Calculated properties

We ran PBEsol on Ca2SnTe3 in Immm and found that its modulus of rigidity (Hill average) is 24.24 GPa, its Hill-averaged Young's modulus is 61.08 GPa, its ν (Hill average) is 0.260, its isotropic aggregate VP is 3.821 km s⁻¹ and its transverse elastic wave velocity in the polycrystal is 2.176 km s⁻¹.
We ran r2SCAN on BeZn2Se3 in P3m1 and found that its modulus of rigidity (Hill average) is 34.95 GPa, its Hill-averaged Young's modulus is 89.71 GPa, its ν (Hill average) is 0.283, its isotropic aggregate VP is 4.814 km s⁻¹, its transverse elastic wave velocity in the polycrystal is 2.647 km s⁻¹ and its Debye temperature from elastic constants is 318.9 K.